First-principles data

In-Ga-Zn oxide (amorphous, 1:1:2 metal atomic ratio), O atom (bonded to 1 Ga and 2 Zn; to 2 Ga and 1 Zn without the defect; 3.53 Å from the defect) at an O vacancy (charge 0; the missing O was bonded to 2 Ga and 1 Zn; nearest metals Ga at 1.4 Å, Ga at 1.4 Å, Zn at 2.1 Å, In at 3.1 Å and Zn at 3.2 Å) by r²SCAN (remark: such values missed their lab check; a learned potential made the glass) → NQCC C_Q for ¹⁷O -4.22 MHz, asymmetry η_Q of the quadrupole coupling tensor 0.86
In-Ga-Zn oxide (amorphous, 1:1:4 metal atomic ratio), O atom (bonded to 1 In, 1 Ga and 1 Zn; 3.33 Å from the defect) at interstitial H (charge +1; as a hydroxyl; nearest metals Ga at 2.5 Å, Zn at 2.5 Å, Zn at 2.6 Å, Zn at 2.7 Å and In at 2.8 Å) by LAK on r2SCAN geometries (remark: such values missed their lab check; a learned potential made the glass) → NQCC C_Q for ¹⁷O 4.53 MHz
reduced-density amorphous InGaZnO4 (ρ = 4.75 g cm⁻³), O atom (bonded to 2 In and 1 Zn; 2.66 Å from the defect) at an O vacancy holding one H (charge -1; as H on metal; the missing O was bonded to 3 In; nearest metals In at 2.0 Å, In at 2.2 Å, In at 2.3 Å, Ga at 3.2 Å and Zn at 3.6 Å) by HSE06 on r2SCAN geometries (remark: such values missed their lab check; a learned potential made the glass; it may ionize in a larger cell; metals trap two of the electrons, and in HSE06 such forms are almost never as stable as charge +1) → NQCC C_Q for ¹⁷O 4.63 MHz
amorphous In-Ga-Zn oxide (In:Ga:Zn = 5:1:3), O atom (bonded to 2 In and 2 Zn; 2.82 Å from the defect) at an O vacancy holding one H (charge +1; as H on metal; the missing O was bonded to 3 In and 1 Ga; nearest metals Ga at 1.8 Å, In at 2.2 Å, In at 2.3 Å, In at 2.3 Å and In at 3.4 Å) by LAK on r2SCAN geometries (remark: such values missed their lab check; a learned potential made the glass; the sign means little, as η is near 1) → NQCC C_Q for ¹⁷O 2.20 MHz
amorphous GaZnO_x (Ga/Zn = 1/2), O atom (bonded to 4 Zn; 2.77 Å from the defect) at an O vacancy holding two H (charge 0; as two H on metals; the missing O was bonded to 2 Ga and 1 Zn; nearest metals Ga at 1.8 Å, Zn at 2.0 Å, Zn at 2.5 Å, Zn at 2.6 Å and Zn at 3.5 Å) by HSE06 on r2SCAN geometries (remark: such values missed their lab check; a learned potential made the glass; includes a lasting rearrangement of the glass) → NQCC C_Q for ¹⁷O 2.67 MHz
amorphous Ga2O3 (a-Ga2O3), O atom (bonded to 3 Ga; 3.69 Å from the defect) at interstitial H (charge -1; as H on metal; nearest metals Ga at 1.7 Å, Ga at 1.8 Å, Ga at 2.6 Å, Ga at 3.2 Å and Ga at 3.4 Å) by HSE06 on r2SCAN geometries (remark: such values missed their lab check; a learned potential made the glass; usually not the lowest form at this charge) → NQCC C_Q for ¹⁷O 5.18 MHz
amorphous In-Ga-Zn oxide (In:Ga:Zn = 1:3:6), O atom (bonded to 2 Ga and 1 Zn; 2.63 Å from the defect) at an O vacancy holding one H (charge -1; as H on metal; the missing O was bonded to 2 Ga and 2 Zn; nearest metals Ga at 1.8 Å, Ga at 2.2 Å, Zn at 2.4 Å, Zn at 2.6 Å and Zn at 2.9 Å) by r²SCAN (remark: such values missed their lab check; a learned potential made the glass; metals trap two of the electrons, and in HSE06 such forms are almost never as stable as charge +1) → NQCC C_Q for ¹⁷O 4.52 MHz, asymmetry η_Q of the quadrupole coupling tensor 0.47
amorphous In-Ga-Zn oxide (In:Ga:Zn = 2:2:1), O atom (bonded to 1 In and 2 Ga; 3.35 Å from the defect) at interstitial H (charge +1; as a hydroxyl; nearest metals Ga at 2.3 Å, Zn at 2.6 Å, Ga at 2.9 Å, In at 3.1 Å and Ga at 3.2 Å) by LAK on r2SCAN geometries (remark: such values missed their lab check; a learned potential made the glass; includes a lasting rearrangement of the glass) → NQCC C_Q for ¹⁷O 5.55 MHz